[HSE06 ΔSCF on r2SCAN+rVV10 geometries] fluorinated m-HfO₂(-111) slab with 18.3 F atoms per nm² of surface, surface Hf atom (bonded to 4 F and 4 O; 2.2 Å below the adsorbate-free surface's top heavy atom) beside intact adsorbed W(CO)6, at a coverage of 0.76/nm² (remark: its lab check passed, but had no case like this; the surface is metastable, as it has a lower form; its calibration, in a metal, may not carry over; a bond of the surface opens; less sure, as electrons probably drifted into a level that the hole pulls down; less sure for a transition metal in a compound): Hf 4f7/2 BE (vs. E_vac of the adsorbate-free surface, one-point calibration to experiment) = 24.89 eV